First-principles data

r2SCAN+SOC run on tetragonal Ta₂WB₂ (100) surface (space group No. 127), film thickness 18.2 Å finished: work function = 4.29 eV